Simulation summary

When a (010) slab of Pb₂ZrTiO₆ [Amm2, orthorhombic] (film thickness 4.0 Å) is calculated with GGA-PBEsol, the ionization energy is 5.00 eV.
When a (010) slab of Ge₂BiSbTe₅ [Cm, monoclinic] (film thickness 6.1 Å) is calculated with LDA, the ionization energy is 4.68 eV.
When a (001) slab of scheelite-type SrMoO₄ [I4₁/a, tetragonal] (film thickness 12.2 Å) is calculated with LDA, the ionization energy is 7.17 eV.
We ran GGA-PBE on a 2D slab of BiSb₅Se₆Te₃ and found that its ionization energy is 5.57 eV.
When a (110) slab of CdSiBi₂ [I4̄2d, tetragonal] (film thickness 9.2 Å) is calculated with r²SCAN, the ionization energy is 4.37 eV.
We ran GGA-PBEsol on a (010) slab of ordered Zr₀.₅Hf₀.₅O₂ [P2₁/m, monoclinic] (film thickness 3.4 Å) and found that its ionization energy is 7.25 eV.
We ran r²SCAN on the (111) surface of Rb2PtI6 [Fm-3m] (6.4 Å film) and found that its ionization energy is 5.77 eV.
We ran r²SCAN+D3(BJ) on the (100) surface of Ga2AlP3 [Imm2] (11.7 Å film) and found that its ionization energy is 5.69 eV.
When a 2D slab of ZrS₃ is calculated with r²SCAN, the ionization energy is 6.33 eV.
We ran LDA on a (112̄0) slab of InAlAsSb [P3m1, trigonal] (film thickness 8.7 Å) and found that its ionization energy is 5.19 eV.
When the (010) surface of γ-Y2Si2O7 [P21/c] (5.4 Å film) is calculated with HSE06@PBE, the ionization energy is 7.42 eV.
We ran r²SCAN+D3(BJ) on a 2D slab of ordered SnS₁.₅Se₀.₅ [C2/m, monoclinic] (2 monolayers) and found that its ionization energy is 6.46 eV.